DFT (r2SCAN) predicts that a (110)-oriented SrLaRh4 surface [F-43m] (half a layer of Rh termination above SrLaRh2) has an azimuthally averaged tensile surface stress of 1.2 N/m.
DFT (r2SCAN) predicts that a (102)-oriented SrHfPt surface [P4/nmm] (Hf termination above Pt) has an azimuthally averaged tensile surface stress of 0.9 N/m.
DFT (r2SCAN) predicts that a (10-10)-oriented wurtzite zinc sulfide surface [P63mc] (ZnS termination above ZnS) has an azimuthally averaged tensile surface stress of 0.1 N/m.
DFT (r2SCAN) gives a (001)-oriented surface of silver tetrafluoroaurate (AgAuF4) [I4/mcm] (half a layer of Au termination above 2 F) an azimuthally averaged tensile surface stress of -0.5 N/m.
DFT (r2SCAN) predicts that the (111) surface of Pd2ZrGa [Fm-3m] (ending in half a plane of Ga over Pd) has an azimuthally averaged tensile surface stress of 0.6 N/m.
DFT (r2SCAN) gives a (001)-oriented MgGaN surface [P4/nmm] (Ga termination above N) an azimuthally averaged tensile surface stress of 2.8 N/m.
DFT (r2SCAN) predicts that the (0001) surface of MgIn2N2 [R-3m] (ending in In over N) has an azimuthally averaged tensile surface stress of 1.6 N/m.
DFT (r2SCAN) gives the (001) surface of La2Au4Zn3Al [P-4m2] (ending in half a plane of Au over Zn) an azimuthally averaged tensile surface stress of 1.0 N/m.